Si dangling bond (backed by two Ge and one Si) with added F near the interface of HfO2/SiO2 on Si0.75Ge0.25(001) strained to Si, 0.6-Å depth in Si$_{0.75}$Ge$_{0.25}$ relative to interface 4, where the lower (001) face of Si$_{0.75}$Ge$_{0.25}$ meets SiO$_{2}$ | HSE06 hybrid DFT (remark: one site in one model; the site was built around H, so may be tight; a lower structure may be missing; not checked against measurements) | binding energy (positive if bound) relative to interstitial F 6.5 Å into the Si0.75Ge0.25 (Fermi level at the VBM of Si0.75Ge0.25) 2.30 eV | binding energy (positive if bound) relative to interstitial F 6.5 Å into the Si0.75Ge0.25 (Fermi level at mid-gap of Si0.75Ge0.25) 2.75 eV | binding energy (positive if bound) relative to interstitial F 6.5 Å into the Si0.75Ge0.25 (Fermi level at the CBM of Si0.75Ge0.25) 2.23 eV